Calculated properties

Cs6Pb5AuBr18 (P-1)
functional: r2SCAN+rVV10
formation energy: -1.37 eV per atom

LiZnGaS3 (Cm)
functional: HSE06
calculated band gap: 3.42 eV

fcc Fe (Fm-3m)
functional: r²SCAN
formation energy: 0.10 eV per atom

TiSi3C4 (R3m)
functional: r²SCAN
net magnetic moment: 0.00 μB per atom